Calculated properties

We ran rev-vdW-DF2//r2SCAN+rVV10 on the ligand transfer F* + Sn(acac)2 → acac* + SnF(acac), which hands acac to a top Al atom (originally bonded to 4 F and 2 O) on amorphous AlOF (1.39 nm² supercell) (remark: r2SCAN+rVV10 missed its lab check on barriers; a lower path may exist; one site of one small amorphous model; the product has a lower form; the saddle covers only part of the step; the saddle may be that of another motion; the starting site has a lower form) and found that its overall activation barrier including product desorption (maximum energy increase from any state to a subsequent one) is 2.80 eV.

When the reaction N-H* + Ta(NtBu)(NEt2)3 → N-Ta(NtBu)(NEt2)2* + HNEt2 (first ligand exchange) on β-phase Si3N4(0001) with surface group densities of 6.0 nm⁻² (NH2) and 6.0 nm⁻² (NH) (1.50 nm² supercell) is calculated with rev-vdW-DF2//r2SCAN+rVV10 (remark: r2SCAN+rVV10 missed its lab check on barriers; includes a rearrangement after desorption), the effective energy barrier including the desorption step (largest climb from any state to any later state) is 1.45 eV.

We ran BEEF-vdW on rescaled rev-vdW-DF2 geometries on outward migration of oxygen at the Al/Sc-terminated (111) surface of Al3Sc (weakest-bound of 4 O adatoms per supercell (4.6 atoms/nm²), from its preferred site 2.15 to 4.3 Å below the surface to its preferred subsurface site in the top 2.15 Å, others still adsorbed) (remark: not checked against measurements; a lower route may have been missed) and found that its overall activation energy (no ZPE) is 0.31 eV.

When the etch step *Hf + *OH + HBr(g) → *Hf-Br + H2O(g) (HBr turning OH into H2O; once the site has reacted with 1 HBr) on a-HfO2 surface, no adsorbates (1.19 nm² supercell) is calculated with HSE06-D3(BJ)//r2SCAN+rVV10 (remark: not checked against measurements; a better way to the gas may need less; one patch of a glass that a learned potential made; the barrier may be largely the molecule's release from another site), the overall activation barrier including product desorption (maximum energy increase from any state to a subsequent one) is 1.45 eV.

When the etch step (*Si)2(*SiF)Si• + F2(g) → (*Si)2(*SiF)SiF + F(g) (the dangling bond taking F from F2) on dimer-reconstructed Si(100)-(2×1) surface with each dimer atom capped by one F (1.18 nm² supercell) is calculated with r2SCAN+rVV10 (remark: this method missed its lab check on barriers; no saddle was found; other bonds change too; semilocal DFT tends to lower or remove radicals' barriers; the path was followed in a higher electronic state), the overall activation barrier including product desorption (maximum energy increase from any state to a subsequent one) is 3.74 eV.

We ran r2SCAN+rVV10 on rescaled rev-vdW-DF2 geometries on H out-diffusion at Si-terminated CoSi2(111) (weakest-bound of 5 H adatoms per supercell (10.1 atoms/nm²), from its preferred site 2.58 to 5.16 Å below the surface to its preferred subsurface site in the top 2.58 Å, others still adsorbed) (remark: not checked against measurements; the thin clean slab is slightly more stable with its upper planes slid) and found that its overall activation energy (no ZPE) is 0.27 eV.

We ran BEEF-vdW on rescaled rev-vdW-DF2 geometries on F diffusion into the Si-terminated C54-TiSi2(111) surface (axes a < b < c, the most weakly bound atom of an adsorbed layer of 10.3 F atoms/nm² (7 per cell), with the others left on the surface, from its most stable site on the surface to that up to 2.15 Å deep) (remark: not checked against measurements; the clean surface is partly reconstructed; the layer reconstructs the surface, and other reconstructions may be lower; a whole plane shifted sideways, so it may depend on the slab's size; the saddle leads to a state with a displaced host atom) and found that its overall activation energy (no ZPE) is 4.28 eV.

When the reaction H(g) + H* → H2(g) (abstraction by a radical) at a surface Si atom on hydrogen-covered 4H-SiC(0001) (0.98 nm² supercell) is calculated with ωB97M-V//r2SCAN+rVV10 (remark: r2SCAN+rVV10 missed its lab check on barriers; no saddle was found), the effective energy barrier including the desorption step (largest climb from any state to any later state) is 0.06 eV.

When outward diffusion of H at the W(110) surface (1.8 H atoms/nm², from its most stable site up to 2.15 Å deep to that on the surface) is calculated with rev-vdW-DF2, the overall activation energy (no ZPE) is 0.04 eV, the ΔE_ZPE (transition state minus initial state) is -0.04 eV and the prefactor of the rate constant at 300 °C is 1.1e+13 s⁻¹.

We ran RPBE on rescaled rev-vdW-DF2 geometries on outward migration of hydrogen at the Ni/Si-terminated (111) surface of NiSi (axes b < a < c, 1.3 H atoms/nm², from its most stable site up to 2.15 Å deep to that on the surface) (remark: not checked against measurements; a lower route may have been missed) and found that its overall activation energy (no ZPE) is 0.00 eV.

When the etch step *ReO2 + *O → ReO3(g) (the Re is an adatom, and takes O from the terrace) on Re(0001) + 8.6 O nm⁻² (terrace) (1.05 nm² supercell) is calculated with r2SCAN+rVV10 (remark: not checked against measurements; a higher saddle may lie on the way; the open-shell product is less sure), the overall activation barrier including product desorption (maximum energy increase from any state to a subsequent one) is 5.17 eV.

When the reaction O-H* + Hf(NEtMe)4 → O-Hf(NEtMe)3* + HNEtMe (first ligand exchange) on hydroxylated wurtzite ZnO(10-10), with 3.0 terminal OH, 3.0 bridging OH and 3.0 H2O per nm² (1.34 nm² supercell) is calculated with rev-vdW-DF2//r2SCAN+rVV10 (remark: r2SCAN+rVV10 missed its lab check on barriers; a barrierless path may exist; includes a rearrangement after desorption), the effective energy barrier including the desorption step (largest climb from any state to any later state) is 0.02 eV.

When the etch step *MoF3 + *F → MoF4(g) (the Mo is an adatom, and takes F from the terrace) on Mo(110) + 8.0 F nm⁻² (terrace) (1.12 nm² supercell) is calculated with rev-vdW-DF2//r2SCAN+rVV10 (remark: not checked against measurements; the open-shell product is less sure), the overall activation barrier including product desorption (maximum energy increase from any state to a subsequent one) is 3.70 eV.

We ran BEEF-vdW on rescaled rev-vdW-DF2 geometries on inward diffusion of N at the Al/Ir-terminated IrAl(110) surface (2.0 N atoms/nm², from its most stable site on the surface to that up to 2.15 Å deep) (remark: not checked against measurements) and found that its overall activation energy (no ZPE) is 2.24 eV.

When inward diffusion of O at the Ru/Si-terminated CsCl-type RuSi(110) surface (the most weakly bound atom of an adsorbed layer of 5.5 O atoms/nm² (4 per cell), with the others left on the surface, from its most stable site on the surface to that 2.15 to 4.3 Å deep) is calculated with BEEF-vdW on rescaled rev-vdW-DF2 geometries (remark: not checked against measurements; the layer reconstructs the surface, and other reconstructions may be lower), the overall activation energy (no ZPE) is 3.88 eV.

When the etch step (*O)2SiF2 + HCl(g) + H2O(g) → (*O)SiClF2 + *OH + H2O(g) (HCl breaking the Si-O back bond, with H2O as the proton's relay; once the site has reacted with 1 HF) on hydroxylated α-cristobalite SiO2(101) surface with a single-silanol density of 4.9 OH/nm² (1.63 nm² supercell) is calculated with ωB97M-V//r2SCAN+rVV10 (remark: r2SCAN+rVV10 missed its lab check on barriers; a better way to the gas may need less; a higher saddle may lie on the way; the saddle covers only a later part of the step; the saddle covers only part of the step), the overall activation barrier including product desorption (maximum energy increase from any state to a subsequent one) is 1.08 eV.